β-selenium(IV) oxide [Pmc2₁], +1.6% biaxial strain in the (001) plane by PBE0 => calculated band-gap energy 5.7 eV